Calculated properties

Formula, Space group, System, Functional, Remark, Result
Al2 Au1, #225, "freestanding (110) thin film (t = 1.7 nm), conduction along [001] at 300 K, 8 atomic planes thick", PBEsol on rescaled r2SCAN geometries, not checked against measurements, "conductance per unit width in the ballistic limit 14.2 G₀/nm; ballistic conductance normalised to cross-sectional area 0.647 ×10¹⁵ S/m²; Sharvin conductance per unit area relative to the bulk value 0.872; conductivity ratio σ/σ_bulk assuming equal, constant relaxation times 0.631"
Rh1 Si1, #62, "freestanding (010) thin film (t = 0.77 nm), conduction along [100] at 300 K, 5 atomic planes thick", RPBE on rescaled r2SCAN geometries, not checked against measurements; functionals differ widely on its moments, conductance per unit width in the ballistic limit (Fermi energy shifted by -0.2 eV) 3.13 G₀/nm; conductance per unit width in the ballistic limit (Fermi energy shifted by -0.1 eV) 3.95 G₀/nm; conductance per unit width in the ballistic limit (Fermi energy shifted by +0.1 eV) 3.12 G₀/nm; conductance per unit width in the ballistic limit (Fermi energy shifted by +0.2 eV) 2.97 G₀/nm
Os1 Si1, #221, "freestanding (111) thin film (t = 0.42 nm), conduction along [10-1] at 300 K, 5 layers of atoms, each face ending in silicon", RPBE on rescaled r2SCAN geometries, not checked against measurements, conductance per unit width in the ballistic limit (Fermi energy shifted by -0.2 eV) 3.09 G₀/nm; conductance per unit width in the ballistic limit (Fermi energy shifted by -0.1 eV) 3.58 G₀/nm; conductance per unit width in the ballistic limit (Fermi energy shifted by +0.1 eV) 3.90 G₀/nm; conductance per unit width in the ballistic limit (Fermi energy shifted by +0.2 eV) 3.35 G₀/nm
Al3 Zr1, #139, "freestanding (001) thin film (t = 2.8 nm), D0_23, 19-layer slab, both surfaces Al-terminated, cut 2.14 Å above the underlying Al/Zr layer, T = 300 K, transport along [010]", r2SCAN, not checked against measurements, conductance per unit width in the ballistic limit (Fermi energy shifted by -0.2 eV) 14.4 G₀/nm; conductance per unit width in the ballistic limit (Fermi energy shifted by -0.1 eV) 15.4 G₀/nm; conductance per unit width in the ballistic limit (Fermi energy shifted by +0.1 eV) 16.9 G₀/nm; conductance per unit width in the ballistic limit (Fermi energy shifted by +0.2 eV) 17.5 G₀/nm